DFT results

Crystal  Symmetry  observed  Method  Hill shear modulus [GPa]  Polycrystalline Young's modulus (Hill) [GPa]  E − EWZ [meV atom⁻¹]
AlN  Fm-3m, No. 225  AlN (P63mc): shear modulus = 131 GPa, Young's modulus = 310 GPa (ceramic, 99.8% pure)  MEAM (force field)  214.8  511.8  66.22